HSE06 hybrid DFT gives SrAgGe3 (I4mm) a cell volume per atom of 22 Å³ per atom.
PET-OMat-S (machine-learned potential) gives Be1 Mg1 S4 Zn2 (P$\bar{4}$2m) (-1% biaxial strain in the (100) plane) a cell volume per atom of 19 Å³ per atom.